Simulation summary

Formula	System	Functional	Remark	Result
Ge in place of one Si atom 2.8 Å below the Si/Ti-terminated C54-TiSi2(131) surface	axes a < b < c	RPBE on rescaled rev-vdW-DF2 geometries	the same calculation in rev-vdW-DF2 missed its lab check on pure metals	Ge_Si defect formation energy with chemical potentials from solid Ge and solid Si 0.39 eV; energy change on moving the impurity to this site from an equivalent site 4.6 Å below the surface 0.06 eV
I substituting for one Ti atom at a depth of 4.2 Å in Al-terminated γ-TiAl(110)	reference cell for Miller indices: 4 atoms	BEEF-vdW on rescaled rev-vdW-DF2 geometries	the same calculation in rev-vdW-DF2 missed its lab check on pure metals	substitution energy of I for Ti (I referenced to gas-phase HI minus ½ H$_{2}$, Ti to solid Ti) 3.11 eV
In_Si in NbSi$_{2}$(10$\bar{1}$2) (Si termination, depth 4.1 Å)	-	r²SCAN+rVV10 on rescaled rev-vdW-DF2 geometries	the same calculation in rev-vdW-DF2 missed its lab check on pure metals	In-on-Si defect formation energy E$_{f}$ (chemical potentials: gas-phase InH$_{3}$ − 3/2 H$_{2}$ for In, elemental solid for Si) -0.20 eV
Pd in place of one Sc atom 0.2 Å below the Al/Sc-terminated Al3Sc(111) surface	-	RPBE on rescaled rev-vdW-DF2 geometries	the same calculation in rev-vdW-DF2 missed its lab check on pure metals	Pd_Sc defect formation energy with chemical potentials from solid Pd and solid Sc 0.44 eV; energy change on moving the impurity to this site from an equivalent site 4.9 Å below the surface -0.62 eV
substitutional F at the Ru site 0.2 Å below the Ru/Si-terminated (110) surface of CsCl-type RuSi	F does not stay on-site when relaxed	BEEF-vdW on rescaled rev-vdW-DF2 geometries	the same calculation in rev-vdW-DF2 missed its lab check on pure metals	substitution energy of F for Ru (F referenced to gas-phase HF minus ½ H$_{2}$, Ru to solid Ru) 0.73 eV; energy change on moving the impurity to this site from an equivalent site 4.2 Å below the surface -3.57 eV
Y on Ta's site in amorphous Ta4N5	mean over sites	RPBE on r²SCAN geometries	not checked against measurements; a learned potential made the glass	substitution energy relative to bulk Y and bulk Ta -0.84 eV
W_Ta substitutional defect in amorphous TaB$_{2}$	site average	DFT (r2SCAN)	not checked against measurements; a learned potential made the glass	substitution energy relative to bulk W and bulk Ta 1.18 eV
one Cu atom filling a monovacancy 1.4 Å beneath the Mo(100) surface	-	BEEF-vdW on rescaled rev-vdW-DF2 geometries	the same calculation in rev-vdW-DF2 missed its lab check on pure metals	Cu_Mo defect formation energy with chemical potentials from solid Cu and solid Mo 1.26 eV; energy change on moving the impurity to this site from an equivalent site 4.6 Å below the surface -0.04 eV